First-principles data

r2SCAN predicts that Cu3SbS2Te2 (Cmm2, no. 35) has a mass per unit volume of 5.661 g cm⁻³, a mean nearest-neighbour distance of 2.448 angstrom, a length of lattice vector a of 8.010 angstrom, a unit cell dimension b of 8.196 angstrom, a c of 5.645 angstrom and an average distance from the Sb site to its 2 nearest neighbors of 2.466 angstrom.
PBEsol predicts that calcium stannate (Cmcm, no. 63) (+1% uniaxial strain along [100]) has an energy relative to the unstrained structure of 1.203 meV atom⁻¹ and an applied uniaxial stress (σ > 0 for tension) of 3.156 GPa.
optB88-vdW gives AgSn2Sb3 (Cc) a DOS within ~0.4 eV of EF of 0.173 states/eV per atom.
Experimentally, AlPO4 (phase not stated) has an optical gap of 8.1 eV. LDA predicts that CrVO4-type aluminum phosphate has a theoretical bandgap energy of 5.3 eV.
r2SCAN+rVV10 predicts that BiSb3Se2Te4 (Pm, no. 6) (remark: doubtful: it includes the strain energy of another functional's geometry) has a mixing enthalpy with respect to R-3m Sb2SeTe2 and R-3m Bi2SeTe2 of 2.020 meV atom⁻¹.
r2SCAN predicts that Hg2Cd3S2Te3 (Imm2, no. 44) (remark: doubtful: the gap is so narrow that the bands may be inverted) has a me* of 0.04 m_e.
mBEEF gives CdZnSnSe4 (I-4, no. 82) (+1% biaxial strain in the (001) plane) an average volume per atom of 29 Å³/atom.
PET-OMAD-S (machine-learned potential) predicts that SrAgP (P-6m2, no. 187) has a modulus of rigidity (Hill average) of 33.33 GPa, a polycrystalline Young's modulus (Hill) of 84.15 GPa, a c11 of 134.2 GPa, a c12 of 54.13 GPa, a c13 of 23.58 GPa and a c33 of 84.86 GPa.
SevenNet-0 (machine-learned potential) predicts that YMn2O6 (P-31m, no. 162) has a c44 of 58.84 GPa, a Poisson's ratio νH in the Hill approximation of 0.315, a polycrystalline P-wave velocity of 6.769 km s⁻¹, a polycrystalline shear wave velocity of 3.522 km s⁻¹ and a Debye temperature derived from elastic moduli of 515.8 K.
GFN1-xTB (tight binding) gives TiIr7 (Fm-3m, no. 225) (+1% biaxial strain in the (001) plane) an average volume per atom of 15 Å³/atom.
r2SCAN predicts that Hf2NbV5S12 (P1, no. 1) has an ω_max(Γ) of the simulation cell of 427.6 1/cm and a mixing enthalpy with respect to R-3 HfNb3S6 and R-3 HfV3S6 of 3.512 meV atom⁻¹.
When unstrained CuAl0.5Ga0.5Se2 (alloy) is measured, the band gap is 2.21 eV (single crystal, 10 K, from A exciton series, wavelength-modulated reflectivity). HSE06 predicts that Cu2GaAlSe4 (I-4, no. 82) (+5.4% shear strain between [110] and [001]) has a theoretical bandgap energy of 1.7 eV.
r2SCAN predicts that MnFe5P (P4/mmm, no. 123) (remark: doubtful: it relaxed to a cell whose proportions differ from the given one's by over 8%; without LO-TO splitting) has a highest Γ-point phonon frequency of 377 1/cm.
PBEsol gives IrRh2Zn (I-4m2, no. 119) an incompressibility of 266 GPa.
r2SCAN gives CuS (P63mc) (+2.4% biaxial strain in the (0001) plane, other dimensions held) a mean nearest-neighbour distance of 2.265 angstrom, a min. S–1NN distance of 2.257 angstrom and a maximum first-shell S–neighbour separation r_max of 2.282 angstrom.
r2SCAN predicts that InGeAlTe3 (P3m1, no. 156) has a mass per unit volume of 5.868 g cm⁻³, a mean nearest-neighbour distance of 2.920 angstrom, a length of lattice vector a of 4.176 angstrom, a c of 11.19 angstrom and an average distance from the Al site to its 6 nearest neighbors of 2.860 angstrom.